According to revPBE, scheelite-type sodium periodate has a clamped-ion dielectric permittivity ε(∞) of 2.79.
According to HSE06, B2 thallium bromide has a calculated direct band gap of 2.67 eV. Measurements on it find a smallest direct gap of 3.02 eV.